Computed values

compound  system  theory  remark  result
non-crystalline Ga₂O₃  Ga atom (bonded to 6 O at 1.93 to 2.22 Å), sample 3, generated by quenching, no defect introduced  DFT-r2SCAN  such values missed their lab check; a learned potential made the glass  ⁷¹Ga quadrupole coupling C_Q (eQV_zz/h) -16.2 MHz; ηQ 0.51
amorphous InGaZnO4 of low density (5.24 g/cm³)  Ga atom (bonded to 4 O; 2.70 Å from the defect) at interstitial H (charge -1; as H on metal; nearest metals Zn at 1.6 Å, Zn at 2.6 Å, Ga at 2.7 Å, Zn at 3.1 Å and In at 3.1 Å)  DFT-r2SCAN  such values missed their lab check; a learned potential made the glass; usually not the lowest form at this charge  ⁷¹Ga quadrupole coupling C_Q (eQV_zz/h) 18.0 MHz; ηQ 0.76
gallium zinc oxide (amorphous, 1 Ga per 1 Zn)  Ga atom (bonded to 5 O at 1.87 to 2.00 Å), sample 2, generated by quenching, no defect introduced  HSE06 on r2SCAN geometries  such values missed their lab check; a learned potential made the glass  ⁷¹Ga quadrupole coupling C_Q (eQV_zz/h) 19.1 MHz